First-principles data

| Compound | Symmetry | Method | F_vib(50 K) [meV/atom] | F_vib(100 K) [meV/atom] | F_vib(200 K) [meV/atom] | F_vib(298 K) [meV/atom] | F_vib(600 K) [meV/atom] | F_vib(1000 K) [meV/atom] |
|---|---|---|---|---|---|---|---|---|
| tetragonal Cu₂MnAlSe₄ | #82 | r2SCAN | 30 | 25 | 4 | -27 | -167 | -412 |
| orthorhombic CoAsS | #31 | r2SCAN | 49 | 48 | 39 | 20 | -76 | -262 |
| tetragonal BaSiAs₂ | #122 | r²SCAN+rVV10 | 32 | 27 | 5 | -28 | -169 | -415 |
| tetragonal TaMoN | #129 | r2SCAN | 57 | 55 | 44 | 25 | -71 | -256 |
| orthorhombic Fe₅Ga | #65 | r2SCAN | 38 | 36 | 23 | -1 | -115 | -326 |
| LiGaV4O8 | I-4 | r²SCAN+U | 74 | 74 | 68 | 56 | -16 | -165 |
| orthorhombic Mg₂MnSe₃ | #44 | r²SCAN+rVV10 | 32 | 28 | 8 | -22 | -158 | -397 |
| cubic LaCo₃Cr₄O₁₂ | #204 | r²SCAN+U | 73 | 72 | 66 | 53 | -20 | -173 |
| monoclinic Ba₂SrF₈ | #12 | r2SCAN | 35 | 31 | 14 | -14 | -142 | -370 |
| monoclinic Ag₂HgSnSe₂S₂ | #5 | r²SCAN+rVV10 | 23 | 15 | -15 | -56 | -224 | -507 |
| monoclinic BiTeSe | #12 | r²SCAN+rVV10 | 16 | 7 | -25 | -69 | -248 | -546 |
| AgZn2InS4 | I-42m | r2SCAN | 35 | 30 | 11 | -19 | -152 | -387 |
| LaAu | Cmcm | r2SCAN | 13 | 3 | -32 | -79 | -268 | -579 |
| monoclinic CaLaBiFeO₆ | #7 | r²SCAN+U | 50 | 48 | 35 | 15 | -89 | -284 |
| RbPbPS4 | P212121 | r²SCAN+rVV10 | 36 | 31 | 8 | -25 | -166 | -412 |
| cubic Li₂RhIn | #216 | r2SCAN | 41 | 38 | 22 | -4 | -123 | -339 |
| monoclinic Ba₂RuO₂Se₂ | #12 | r2SCAN | 37 | 32 | 13 | -16 | -148 | -381 |
| tetragonal Sr₂MgRhO₆ | #87 | r2SCAN | 60 | 58 | 47 | 28 | -66 | -248 |
| monoclinic SrGeN₂ | #15 | r2SCAN | 66 | 64 | 53 | 35 | -55 | -231 |
| monoclinic Cu₂Ga₂Te₃Se | #5 | r²SCAN+rVV10 | 25 | 19 | -4 | -39 | -190 | -450 |
| orthorhombic CuSbF₇ | #74 | r2SCAN | 54 | 50 | 35 | 11 | -99 | -302 |
| K2PtSe2 | Immm | r²SCAN+rVV10 | 23 | 18 | -7 | -43 | -197 | -461 |
| BaCaGa4O8 | Imm2 | r2SCAN | 64 | 62 | 51 | 33 | -61 | -240 |
| YPd2B2C | I4/mmm | r2SCAN | 62 | 59 | 47 | 25 | -77 | -268 |
| monoclinic Mg₃Hf₂ZrN₆ | #12 | r2SCAN | 68 | 67 | 59 | 45 | -36 | -199 |
| trigonal GaSiO₃ | #162 | r2SCAN | 91 | 90 | 86 | 75 | 13 | -121 |
| monoclinic Ni(C₂H₈N₂)(C₂O₄) | #12 | r²SCAN+rVV10 | 208 | 207 | 202 | 193 | 145 | 45 |
| wurtzite-stannite Cu₂MnGeS₄ | - | r2SCAN | 38 | 35 | 18 | -9 | -132 | -355 |
| monoclinic Ag₂HgSiTe₂Se₂ | #5 | r²SCAN+rVV10 | 22 | 13 | -18 | -60 | -233 | -521 |
| orthorhombic TiNi₂Cu | #59 | r2SCAN | 37 | 35 | 21 | -4 | -121 | -335 |
| rhombohedral CdZn₄Se₅ | #160 | r2SCAN | 26 | 21 | -2 | -36 | -183 | -438 |
| tetragonal RbI₂ | #139 | r²SCAN+rVV10 | 8 | -6 | -49 | -104 | -318 | -662 |